Computed values

Q: What does AM05 give for a (100) slab of tetragonal In4GaPAs4 (space group I-4m2) (6.3 Å thick layer)?
A: The calculated band gap is 0.37 eV.